DFT results

compound	case	functional	remark	initial-state O 1s binding-energy shift (relative to its element's mean in the defect-free film) [eV]	initial-state O 1s binding-energy shift (relative to the same atom without the defect) [eV]
amorphous indium zinc oxide with an atomic In:Zn ratio of 1:3	O atom (bonded to 3 In and 1 Zn; 3.05 Å from the defect) at an O vacancy (charge +2; the missing O was bonded to 4 Zn; nearest metals Zn at 1.5 Å, Zn at 1.9 Å, Zn at 2.8 Å, Zn at 2.9 Å and Zn at 3.0 Å)	r2SCAN	not checked against measurements; a learned potential made the glass; includes a lasting rearrangement of the glass; without the cell's charged background, about 0.2 eV higher per unit of positive charge; with the core hole its sign may differ	0.09	-0.04
amorphous In-Ga-Zn oxide (In:Ga:Zn = 1:3:2)	O atom (bonded to 2 Ga and 1 Zn; 3.09 Å from the defect) at an O vacancy with one H 3.9 Å away (charge -1; as H on metal; the missing O was bonded to 1 Ga and 3 Zn; the metals nearest to the vacant site are Ga at 1.6 Å, Zn at 1.6 Å, Ga at 2.0 Å, Ga at 3.2 Å and Ga at 3.3 Å)	r2SCAN	not checked against measurements; a learned potential made the glass; it may ionize in a larger cell; metals trap two of the electrons, and in HSE06 such forms are almost never as stable as charge +1; without the cell's charged background, about 0.2 eV higher per unit of positive charge; with the core hole its sign may differ	-0.39	-0.27
amorphous multicomponent oxide with In, Ga and Zn cations in a mole ratio of 3:1:2	O atom (bonded to 2 In and 1 Ga; 2.92 Å from the defect) at an O vacancy with one H 3.3 Å away (charge -1; as H on metal; the missing O was bonded to 3 In and 1 Zn; the metals nearest to the vacant site are In at 1.7 Å, In at 2.1 Å, In at 2.5 Å, In at 2.7 Å and Zn at 3.7 Å)	r2SCAN	not checked against measurements; a learned potential made the glass; it may ionize in a larger cell; metals trap two of the electrons, and in HSE06 such forms are almost never as stable as charge +1; without the cell's charged background, about 0.2 eV higher per unit of positive charge; with the core hole its sign may differ	-0.46	0.10
amorphous indium gallium oxide with an atomic In:Ga ratio of 1:1	O atom (bonded to 4 Ga; 2.57 Å from the defect) at an O vacancy with one H 3.7 Å away (charge -1; as H on metal; the missing O was bonded to 1 In and 2 Ga; the metals nearest to the vacant site are In at 1.5 Å, In at 2.0 Å, In at 2.4 Å, In at 3.3 Å and Ga at 3.3 Å)	r2SCAN	not checked against measurements; a learned potential made the glass; it may ionize in a larger cell; metals trap two of the electrons, and in HSE06 such forms are almost never as stable as charge +1; without the cell's charged background, about 0.2 eV higher per unit of positive charge; with the core hole its sign may differ	0.44	-0.12